Calculated properties

H-terminated Si(111) (one H per surface Si) after addition of 0.9 HF per nm², recoil ejection of F from the surface, F recoil perpendicular to and away from the surface, outermost site, 1 F–Si surface bond, cell area 1.15 nm², 0 K by HSE06 on r2SCAN geometries (remark: the same calculation in r2SCAN missed its lab check on differences between elements' cohesive energies) → energy required to fully detach neutral F without re-optimisation of any atomic positions 5.71 eV